Cd substituting for Al (5-fold site) in BaZnAl3 [I4mm] (1 in 15) was studied in r2SCAN+SOC (remark: doubtful: it includes the strain energy of another functional's geometry), where its substitution energy equals 0.2 eV. KMnCO$_{3}$F [P$\bar{6}$c2] was studied in SCAN+rVV10 (remark: not the ground state), where its largest spin moment on one atom equals 4.561 μB. Zr$_{3}$Rh$_{2}$PdAl$_{3}$ [P$\bar{6}$2m] was studied in GGA-PBEsol, where its bulk modulus equals 156 GPa. Within PET-MAD-S 1.6 (machine-learned potential), Sr$_{2}$Ag$_{3}$GaAl$_{4}$ [P$\bar{4}$m2] is found to have an elastic constant C44 of 34.20 GPa and a Poisson's ratio (Hill average) of 0.301. Within HSE06 hybrid DFT, a (101)-oriented surface of Sc$_{3}$Au$_{2}$Cu [P4/mmm] (9.4 Å thick film) is found to have a density of states within about 0.2 eV of the Fermi level of 0.589 states/eV per atom. A neutral Zr interstitial in ZrTiCSe [P-6m2] (32-atom cell) was studied in r2SCAN meta-GGA, where its density of states within about 0.4 eV of the Fermi level equals 0.400 states/eV per atom. Within HSE06 hybrid DFT, a B dopant on a Ga site (next to 4 N) in Ga$_{5}$AlN$_{4}$P$_{2}$ [R3] (1 in every 10 substituted) is found to have a substitution energy of 3.1 eV. Within AM05, a (100)-oriented surface of La$_{3}$B$_{4}$ [Immm] (7.9 Å thick film) is found to have a work function of 2.0 eV. Within HSE06 hybrid DFT, a Sn dopant on an Ir site in A15 Cr$_{3}$Ir (25% Sn-doped) is found to have a density of states within about 0.4 eV of the Fermi level of 0.694 states/eV per atom. Within BEEF-vdW, the (0001) surface of MgNi2Cu3 [R-3m] (6.3 Å film) is found to have a work function of 4.4 eV. Within r2SCAN meta-GGA, the (010) surface of TiWNi2Si2 [P21/m] (5.4 Å film) is found to have a mean distance to the nearest neighbour of 2.337 Å, a distance between the film's outermost nuclei of 4.035 Å and a shortest distance between two atoms of 2.234 Å. Within r2SCAN+rVV10, Zr3Ni4Si2 [P-62m] is found to have a formation energy of -0.7 eV/atom. Ni$_{4}$ZnO$_{5}$ [C2/m] was studied in GGA-PBEsol (remark: not the ground state; doubtful), where its spin polarisation near the Fermi level equals -2.36 %. Ti$_{5}$Pd$_{6}$Al [Immm] was studied in EAM (force field) (remark: doubtful: it relaxed to a cell whose proportions differ from the given one's by over 8%), where its shear modulus (Hill average) equals 31.89 GPa, its Young's modulus (Hill average) equals 87.52 GPa, its highest zone-centre vibration of the computed cell equals 264.1 cm⁻¹, its Poisson's ratio (Hill average) equals 0.372, its longitudinal speed of sound in a polycrystal equals 4.541 km/s and its transverse speed of sound in a polycrystal equals 2.050 km/s. Within r2SCAN meta-GGA, a (110)-oriented surface of Y$_{5}$Te [P4/mmm] (13.4 Å thick film) is found to have a theoretical band gap of 0.0 eV. A sheet of InBr3 [C2/m] (1 layer) was studied in BEEF-vdW, where its ionization potential equals 7.7 eV.